First-principles data

## SrCa3O4 in #221
the study of doping limits (r2SCAN, against HSE06's band edges) results
n-type pinning energy below the CBM: 0.13 eV
p-type pinning energy relative to the VBM: 0.04 eV

## SrPbBr2F2 in #99
the study of doping limits (r2SCAN, against HSE06's band edges) results
n-type pinning energy below the CBM: 0.96 eV

## BGGS in #1
the study of doping limits (r2SCAN, against HSE06's band edges) results
n-type pinning energy below the CBM: 1.546 eV
p-type pinning energy relative to the VBM: 1.26 eV

## Al8SbAs7 in #216
the study of doping limits (r2SCAN, against HSE06's band edges) results
n-type pinning energy below the CBM: -0.71 eV
p-type pinning energy relative to the VBM: -0.34 eV
lesser of the p-type doping limit above EV and the n-type doping limit below EC: -0.71 eV